Calculated properties

formula & symmetry & case & theory & remark & result \\
\hline
amorphous La$_{2}$Si$_{2}$O$_{7}$ network & - & reaction Si-O + H2S → Si-SH + H-O of one molecule with one Si-O bond, at one 1.61 Å bond picked for a low transition state, with the attacked Si bonded to 4 O, and the leaving O to 1 Si and 2 La at angles of 99° and 109° to the bond & PBE0-D3(BJ) on r2SCAN+rVV10 geometries & a learned potential made the glass; the attacked bond doesn't fully break & calculated E$_{g}$ (Γ point, TS) 6.32 eV; calculated HOMO–LUMO gap of the product cell at Γ 5.99 eV \\
ZrC & Fm-3m & Sb on Zr's site, rich limits set by the pure elements or spontaneous vacancies, ignoring other compounds & PBEsol on r2SCAN geometries & not checked against measurements & heat of solution of bulk antimony at the Zr-rich limit 5.52 eV; heat of solution of bulk antimony at the C-rich limit 4.55 eV \\